DFT results

| formula | case | functional | remark | Cd 3d XPS chemical shift relative to the defect-free host [eV] |
|---|---|---|---|---|
| zinc-blende cadmium telluride | Te interstitial (Te_i), charge +2, atom: Cd with 4 Te at 2.74 to 3.20 Å, 3.2 Å from the defect | PBEsol ΔSCF on r²SCAN geometries | such values missed their lab check, which had only other elements; metastable, as the same atoms form a lower defect | 0.84 |